Relaxed structures from a DFT study of an ordered monolayer of the amine C8H19N (R-NH2 → RNH2*, R = octyl) on bare hexagonal La2O3(0001)

They can include metastable forms, forms that only their symmetry keeps from distorting, and reference structures, such as a clean host or a free molecule. Many lattices were held, and may come from another functional. Learned potentials proposed many of the starting structures, and made any amorphous part.

A slab (16 C, 38 H, 12 La, 2 N and 18 O atoms), relaxed in rev-vdW-DF2 with the first 15 atoms held:
86
Lattice="-5.893 -3.4023 0 0 -6.8046 0 0 0 42" pbc="T T F"
O -1.966 -5.671 1
O -3.93 -2.269 1
O -0.001 -2.269 1
La -3.93 -4.537 1.603
La -0.001 -4.537 1.603
La -1.965 -1.135 1.603
O -3.931 -6.804 3.106
O -0.002 -6.804 3.106
O -1.966 -3.402 3.106
La -1.969 -5.674 4.585
La -3.933 -2.271 4.585
La -0.005 -2.271 4.585
O -3.933 -4.539 5.241
O -0.004 -4.539 5.241
O -1.968 -1.137 5.241
O -1.995 -5.661 7.017
O -3.936 -2.303 7.02
O -5.867 -5.653 7.057
La -1.983 -7.937 7.68
La -3.914 -4.532 7.714
La -0.007 -4.55 7.685
O -3.914 -6.952 9.178
O -0.128 -6.709 9.198
O -1.874 -3.355 9.156
La -0.047 -2.281 10.585
La -3.935 -9.035 10.731
La -1.945 -5.718 10.732
O -3.959 -4.552 11.01
O -5.875 -7.862 11.433
O -1.95 -1.165 11.41
H -2.99 -4.214 13.048
H -1.328 -4.136 13.033
H -5.281 -8.761 13.229
N -2.131 -4.718 13.309
H -4.985 -4.811 13.517
H -0.56 -0.437 13.534
N -4.669 -2.719 13.56
C -5.443 -3.909 13.975
H -4.081 -2.362 14.318
H -2.435 -7.154 14.524
H -3.912 -6.211 14.633
C -2.107 -5.034 14.734
H -1.056 -5.164 15.04
C -2.895 -6.301 15.055
H -5.827 -6.266 15.444
H -2.494 -4.198 15.354
C -5.52 -4.117 15.492
H -1.419 -1.932 15.512
H -4.493 -4.164 15.898
C -0.392 -1.975 15.915
H -0.087 -6.635 15.965
H -4.767 -7.763 16.528
H -3.277 -1.893 16.481
C -2.972 -6.556 16.558
C -3.747 -7.812 16.949
H -1.95 -6.613 16.973
H -3.429 -5.679 17.05
H -0.751 -4.309 17.445
C -0.44 -2.165 17.438
H -2.233 -3.376 17.505
H -5.302 -5.605 17.832
C -1.203 -3.41 17.9
H -0.89 -1.27 17.903
H -4.125 -3.359 18.414
H -5.613 -9.236 18.462
C -3.822 -8.021 18.461
C -4.591 -9.275 18.878
H -2.799 -8.063 18.874
H -4.285 -7.132 18.928
H -1.554 -5.73 19.397
H -3.042 -4.807 19.425
C -1.259 -3.588 19.421
H -0.234 -3.624 19.83
C -2.025 -4.842 19.853
H -1.722 -2.698 19.883
C -4.659 -9.465 20.394
H -4.932 -4.829 20.42
H -0.556 -0.512 20.469
H -5.133 -8.578 20.847
C -5.407 -3.922 20.826
H -3.634 -2.679 20.799
C -2.116 -5.032 21.367
H -2.678 -5.946 21.622
H -1.118 -5.118 21.824
H -2.624 -4.185 21.851
H -5.432 -4.022 21.923

A slab (16 C, 38 H, 12 La, 2 N and 18 O atoms), relaxed in rev-vdW-DF2 with the first 15 atoms held:
86
Lattice="-5.893 -3.4023 0 0 -6.8046 0 0 0 42" pbc="T T F"
O -1.966 -5.671 1
O -3.93 -2.269 1
O -0.001 -2.269 1
La -3.93 -4.537 1.603
La -0.001 -4.537 1.603
La -1.965 -1.135 1.603
O -3.931 -6.804 3.106
O -0.002 -6.804 3.106
O -1.966 -3.402 3.106
La -1.969 -5.674 4.585
La -3.933 -2.271 4.585
La -0.005 -2.271 4.585
O -3.933 -4.539 5.241
O -0.004 -4.539 5.241
O -1.968 -1.137 5.241
O -3.951 -9.068 7.014
O -1.952 -5.654 7.012
O -0.007 -2.298 7.063
La -1.982 -7.923 7.681
La 0 -4.563 7.705
La -3.924 -4.533 7.687
O -3.825 -6.783 9.17
O -2.086 -3.357 9.202
O -0.016 -0.059 9.151
La -0.024 -2.241 10.568
La -3.885 -2.27 10.725
La -1.998 -5.681 10.753
O -0.004 -4.502 11.103
O -4.005 -4.59 11.373
O -1.934 -1.136 11.401
H -5.624 -8.823 12.973
H -5.059 -3.58 13.063
N -4.851 -9.411 13.32
H -2.996 -4.648 13.294
H -1.905 -2.704 13.53
N -2.015 -4.801 13.567
H -0.343 -3.509 13.565
C -1.364 -3.546 13.997
H -1.981 -5.52 14.294
H -2.932 -7.975 14.596
H -4.462 -7.116 14.634
C -4.65 -9.26 14.757
C -3.919 -7.964 15.089
H -4.062 -3.317 15.117
H -5.605 -9.297 15.324
H -5.404 -5.478 15.498
C -1.262 -3.356 15.516
H -1.032 -1.201 15.505
C -0.524 -2.081 15.939
H -0.747 -4.232 15.952
H -2.272 -3.36 15.961
H -2.035 -6.479 16.544
H -3.559 -5.601 16.537
C -3.783 -7.753 16.594
H -3.268 -8.621 17.042
C -3.049 -6.473 16.986
H -4.788 -7.751 17.054
H -0.193 -6.571 17.5
H -4.566 -4.042 17.493
C -0.421 -1.92 17.463
H -5.809 -6.208 17.888
C -5.584 -4.057 17.923
H -1.435 -1.932 17.9
C -2.94 -6.282 18.499
H -1.193 -5.004 18.471
H -2.713 -4.13 18.472
H -2.433 -7.158 18.94
H -3.953 -6.283 18.939
C -2.205 -5.006 18.912
H -5.266 -8.555 19.438
C -5.49 -3.9 19.445
H -3.748 -2.621 19.438
C -4.759 -9.431 19.879
H -4.984 -4.779 19.879
H -0.611 -0.505 19.881
C -2.103 -4.832 20.429
H -0.338 -3.544 20.476
H -1.874 -2.659 20.479
H -1.6 -5.715 20.858
H -3.118 -4.841 20.861
C -1.37 -3.562 20.86
C -4.655 -9.251 21.393
H -4.122 -8.321 21.651
H -5.65 -9.203 21.864
H -4.113 -3.28 21.863
H -1.318 -3.476 21.956

A slab (16 C, 38 H, 12 La, 2 N and 18 O atoms), relaxed in rev-vdW-DF2 with the first 15 atoms held:
86
Lattice="-5.893 -3.4023 0 0 -6.8046 0 0 0 42" pbc="T T F"
O -1.966 -5.671 1
O -3.93 -2.269 1
O -0.001 -2.269 1
La -3.93 -4.537 1.603
La -0.001 -4.537 1.603
La -1.965 -1.135 1.603
O -3.931 -6.804 3.106
O -0.002 -6.804 3.106
O -1.966 -3.402 3.106
La -1.969 -5.674 4.585
La -3.933 -2.271 4.585
La -0.005 -2.271 4.585
O -3.933 -4.539 5.241
O -0.004 -4.539 5.241
O -1.968 -1.137 5.241
O -3.906 -9.058 7.019
O -1.968 -5.707 7.046
O -0.037 -2.255 7.027
La -5.888 -7.94 7.684
La -3.941 -4.532 7.685
La -1.975 -1.144 7.71
O -4.073 -6.743 9.175
O -1.975 -3.529 9.18
O -5.754 -3.353 9.184
La -1.972 -5.622 10.631
La -3.971 -9.077 10.742
La -5.872 -5.674 10.681
O -1.956 -7.903 11.006
O -3.924 -4.61 11.448
O -0.035 -4.551 11.431
H -2.167 -2.588 13.172
H -5.844 -7.015 13.292
H -3.529 -3.533 13.301
N -3.187 -2.563 13.32
H -4.873 -5.684 13.362
N -5.786 -6.052 13.665
H -3.167 -6.573 14.122
H -1.683 -7.504 14.294
C -3.467 -8.684 14.582
H -4.555 -8.502 14.65
C -2.692 -7.37 14.721
C -5.881 -5.996 15.135
H -5.651 -3.855 15.216
H -4.144 -4.756 15.318
H -1.051 -2.598 15.433
H -3.206 -2.515 15.451
H -5.433 -6.888 15.615
C -5.19 -4.747 15.675
H -2.295 -4.828 16.041
H -0.808 -5.76 16.114
C -2.603 -6.979 16.196
C -1.83 -5.704 16.53
H -3.621 -6.899 16.616
H -2.141 -7.82 16.746
C -5.199 -4.625 17.204
H -4.902 -9.288 17.281
H -3.418 -3.415 17.345
H -4.751 -5.533 17.646
H -0.346 -1.207 17.57
C -4.454 -3.391 17.722
C -1.764 -5.484 18.042
H -1.485 -3.335 18.037
H -5.879 -7.651 18.078
H -2.791 -5.454 18.448
H -1.298 -6.369 18.512
C -1.014 -4.231 18.483
C -4.417 -3.246 19.246
H -4.143 -7.903 19.27
H -2.644 -2.005 19.293
H -5.445 -3.23 19.647
C -3.667 -8.797 19.71
H -3.947 -4.141 19.692
C -0.963 -4.077 20.004
H -5.076 -6.227 20.097
H -0.696 -1.916 20.056
H -0.488 -4.971 20.443
H -1.99 -4.069 20.403
C -0.222 -2.824 20.458
C -3.593 -8.637 21.232
H -1.803 -7.381 21.332
H -3.322 -6.466 21.295
H -4.617 -8.624 21.648
H -0.197 -2.733 21.556
C -2.846 -7.379 21.684
H -3.108 -2.724 21.669
H -2.826 -7.3 22.782

A slab (16 C, 38 H, 12 La, 2 N and 18 O atoms), relaxed in rev-vdW-DF2 with the first 15 atoms held:
86
Lattice="-5.893 -3.4023 0 0 -6.8046 0 0 0 42" pbc="T T F"
O -1.966 -5.671 1
O -3.93 -2.269 1
O -0.001 -2.269 1
La -3.93 -4.537 1.603
La -0.001 -4.537 1.603
La -1.965 -1.135 1.603
O -3.931 -6.804 3.106
O -0.002 -6.804 3.106
O -1.966 -3.402 3.106
La -1.969 -5.674 4.585
La -3.933 -2.271 4.585
La -0.005 -2.271 4.585
O -3.933 -4.539 5.241
O -0.004 -4.539 5.241
O -1.968 -1.137 5.241
O -3.945 -9.069 7.018
O -1.954 -5.67 7.014
O -0.008 -2.278 7.054
La -1.986 -7.935 7.687
La -3.914 -4.539 7.685
La -0.005 -4.547 7.697
O -3.879 -6.785 9.164
O -5.884 -3.416 9.193
O -2.038 -3.394 9.166
La -0.002 -2.24 10.592
La -3.912 -2.315 10.699
La -1.976 -5.703 10.754
O -0.037 -4.473 11.237
O -1.936 -1.156 11.328
O -3.956 -4.574 11.359
H -5.086 -8.126 12.985
N -4.203 -8.548 13.318
H -3.472 -7.827 13.294
H -2.96 -4.577 13.338
H -1.369 -4.168 13.341
N -2.033 -4.879 13.673
H -4.733 -4.402 14.134
H -0.272 -6.796 14.258
C -4.317 -9.131 14.649
C -5.182 -3.584 14.724
H -3.298 -2.563 15
C -1.979 -4.993 15.14
H -2.289 -7.118 15.196
H -3.773 -6.174 15.263
H -4.72 -8.4 15.379
H -0.922 -5.066 15.439
C -2.739 -6.216 15.646
H -2.369 -4.093 15.655
H -5.643 -6.118 16.035
H -1.237 -1.779 16.096
C -5.328 -3.972 16.196
C -0.219 -1.84 16.52
H -4.318 -4.061 16.638
H -5.791 -9.931 16.738
C -2.753 -6.334 17.177
H -3.053 -8.474 17.273
H -4.537 -7.543 17.32
H -1.716 -6.351 17.553
H -3.199 -5.422 17.611
C -3.503 -7.562 17.702
H -0.574 -4.208 18.027
C -0.296 -2.059 18.032
H -2.074 -3.297 18.06
H -5.165 -5.49 18.444
C -1.048 -3.313 18.47
H -0.766 -1.174 18.499
C -3.545 -7.695 19.227
H -5.315 -8.938 19.279
H -3.815 -3.038 19.258
H -2.517 -7.707 19.631
C -4.293 -8.948 19.696
H -4.017 -6.798 19.666
H -1.377 -5.626 20.038
C -1.108 -3.465 19.991
H -2.888 -4.717 20.073
C -1.851 -4.719 20.439
H -0.082 -3.474 20.395
H -1.583 -2.572 20.427
C -4.365 -9.103 21.218
H -0.264 -6.953 21.323
H -4.64 -4.469 21.288
H -1.882 -4.811 21.537
H -3.341 -2.311 21.633
H -4.849 -8.209 21.653
C -5.114 -3.554 21.675
H -5.134 -3.629 22.773

A slab (16 C, 38 H, 16 La, 2 N and 24 O atoms), relaxed in rev-vdW-DF2 with the first 20 atoms held:
96
Lattice="3.9286 6.8046 0 -3.9286 6.8046 0 0 0 42" pbc="T T F"
O -0.001 4.536 1
O -1.966 7.938 1
O 1.963 7.938 1
O -0.001 11.341 1
La -0.001 2.267 1.603
La -1.965 5.67 1.603
La 1.963 5.67 1.603
La -0.001 9.072 1.603
O 1.962 3.402 3.106
O -0.002 6.805 3.106
O 3.926 6.805 3.106
O 1.962 10.207 3.106
La -0.005 4.533 4.585
La -1.969 7.936 4.585
La 1.96 7.936 4.585
La -0.005 11.338 4.585
O -0.004 2.265 5.241
O -1.969 5.668 5.241
O 1.96 5.668 5.241
O -0.004 9.07 5.241
O -0.007 4.532 7.037
O -1.972 7.934 7.035
O 1.962 7.938 7.017
O -0.002 11.341 7.016
La -0.009 2.261 7.693
La -1.973 5.663 7.694
La 1.964 5.671 7.682
La -0.002 9.073 7.681
O 3.893 6.785 9.148
O 1.93 10.188 9.149
O 0.026 6.83 9.202
O -1.933 10.229 9.201
La 0.01 4.518 10.716
La -1.951 7.921 10.716
La 1.949 7.934 10.654
La -0.017 11.336 10.654
O -0.028 2.258 11.272
O -1.992 5.66 11.27
O 1.994 5.694 11.374
O 0.03 9.097 11.376
H 1.11 2.234 13.199
H -0.853 5.639 13.201
H 0.817 5.568 13.342
H -1.149 8.97 13.344
N -0.053 5.024 13.405
N -2.018 8.424 13.406
H -1.325 2.655 13.916
H -3.291 6.056 13.917
H 3.56 7.404 14.46
H 1.598 10.808 14.459
C -1.425 3.419 14.711
C -0.205 4.336 14.686
C -3.39 6.82 14.712
C -2.171 7.738 14.687
H 0.709 3.742 14.867
H -1.258 7.144 14.87
H -0.281 5.045 15.539
H 1.151 7.86 15.505
H -2.249 8.448 15.539
H -0.814 11.261 15.507
H 2.166 5.858 16.017
H 0.203 9.262 16.017
C -1.584 2.772 16.085
C -3.55 6.173 16.086
C 1.117 8.683 16.248
C -0.849 12.084 16.249
H -0.675 2.185 16.32
H -2.641 5.587 16.321
H -1.625 3.569 16.854
H -3.591 6.97 16.855
H -0.188 6.379 17.172
H -2.154 9.78 17.173
H 0.839 4.376 17.695
H -1.124 7.78 17.694
C 1.019 8.105 17.662
C -0.948 11.507 17.663
C 1.766 3.809 17.902
C -0.197 7.213 17.901
H 1.94 7.533 17.883
H -0.026 10.935 17.885
H 2.968 5.536 18.392
H 1.006 8.939 18.392
H 0.526 1.472 18.816
H -1.436 4.875 18.817
C 1.707 3.235 19.318
C -0.256 6.638 19.317
H -0.44 2.844 19.395
H -2.403 6.247 19.393
C 0.512 2.308 19.536
C -1.451 5.711 19.535
H 0.683 6.092 19.523
H -1.283 9.494 19.524
H 1.674 4.064 20.048
H -0.288 7.468 20.047
H 0.509 1.876 20.549
H -1.455 5.281 20.549
